Simulation summary

r2SCAN+rVV10 predicts that Y2SrO2 in No. 139 has a polarization contrast in reflectance at 1550 nm of 42 points.